According to rev-vdW-DF2, a 4-atom zinc cluster adsorbed on the α-cristobalite SiO2(101) surface bearing 2.4 trimethylsiloxy and 2.4 OH groups per nm² (lowest form found, unreacted with the surface) (remark: the same calculation in r2SCAN+rVV10 missed its lab check; an atom lies within the surface; may include a change of the surface itself; includes the cost of raising sunken adatoms to the surface) has a dissociation energy for loss of one atom as an isolated adatom of 0.24 eV.